DFT results

r²SCAN+rVV10 predicts that Pb2ThF8 (space group C2/m, No. 12) has a valence-band density-of-states effective mass of 7.5 mₑ, a valence-band effective DOS at 300 K of 5.2e+20 cm^-3 and a VB1–VB2 splitting of 0.04 eV.
r²SCAN predicts that HfIr2Si2 (space group I4/mmm) has a width of the hyperbolic frequency range of 0.00 eV and a mean interband ε″ (800–2500 nm) of 22.
r²SCAN predicts that Bi6Cr2O15 (space group Ccc2, No. 37) has a hole effective mass along a of 7.0 mₑ, a hole effective mass along the c axis of 14 mₑ and a hole effective mass along [010] of 29 mₑ.
r²SCAN gives Zn4Ga4Al3 (space group P-1, No. 2) a R(450 nm) of 85 %, a R(550 nm) of 84 %, a R(633 nm) of 81 % and a R(650 nm) of 81 %.
r²SCAN predicts that Li4Sc3PuS8 (space group R-3m, No. 166) has a formation energy relative to the convex hull of 21 meV atom⁻¹, an E_coh per atom of 4.81 eV/atom, a crystallographic density Dx of 3.66 g/cm^3 and a spin-orbit-corrected formation energy per atom of -1.974 eV/atom.
r²SCAN gives Hf7B6C3 (space group Cmmm, No. 65) a V/N of 11.7 Å^3/atom.
r²SCAN+rVV10 predicts that Ge2O3(SO4) (space group Pmn21) has a magnitude of the S quadrupole coupling constant of 13.4 MHz and a highest-frequency S NQR line of 7.01 MHz.
r²SCAN gives LaPt4Cu (space group P-6m2) a stiffness matrix element C11 of 264 GPa, a stiffness matrix element C12 of 134 GPa, a stiffness matrix element C13 of 138 GPa, a stiffness matrix element C33 of 268 GPa and a stiffness matrix element C44 of 52.9 GPa.
r²SCAN gives Fe5Ga3Ge2 (space group Cmcm) a Drude plasma frequency of 3.04 eV, a Fermi velocity vF (rms) of 3.70 ×10⁵ m/s, a resistivity–mean free path product (ρλ) of 21.3 ×10⁻¹⁶ Ω m², a minimum plasma frequency of 1.91 eV, a maximum plasma frequency of 4.18 eV and a ρλ product along the best axis of 12.2 ×10⁻¹⁶ Ω m².
r²SCAN+rVV10 gives C10H7N3S2 (space group P21/m, No. 11) a nearest-neighbour C–H distance of 1.08 Å, a nearest-neighbour C–N distance of 1.16 Å, a nearest-neighbour spacing d(C–C) of 1.39 Å and a nearest-neighbour C–S distance of 1.73 Å.
r²SCAN gives La2Ge3 (space group Immm) a number of 5d electrons per lanthanum atom in filled states of 2.1, a lanthanum 5d band centre (filled states only, Fermi level at zero) of -2.17 eV, a number of 4f electrons per lanthanum atom in filled states of 0.2, a lanthanum 4f band centre (filled states only, Fermi level at zero) of -1.49 eV, a number of 4s electrons per germanium atom in filled states of 1.4 and a germanium 4s band centre (filled states only, Fermi level at zero) of -8.01 eV.
r²SCAN predicts that Mn3FeP2 (space group Pmc21, No. 26) has a bulk modulus of 136 GPa.
r²SCAN gives Dy2Pd2Pb (space group P4/mbm, No. 127) a L* (CIELAB colour) of 76, a CIELAB a* of 2, a b* (CIELAB color) of -2 and a C* of 3.
r²SCAN predicts that Sc5ZrN4 (space group C2/m, No. 12) has a bare Drude plasma energy of 2.71 eV, a smallest principal value of unscreened ħω_p of 1.82 eV, a lowest plasmon energy of 13.33 eV, a −ε1/ε2 at 633 nm of 0.15, an αs (opaque sample) of 50 % and a T_vis of a 10 nm film of 45 %.
r²SCAN gives Bi2MoO6 (space group Cmce, No. 64) a conduction-band effective mass along a of 0.22 mₑ, an electron effective mass along the c axis of 0.31 mₑ and an electron m* (∥ b) of 15 mₑ.
r²SCAN gives Ca3InGa2 (space group P4/mmm, No. 123) a DOS at the Fermi level of 0.42 per eV per atom.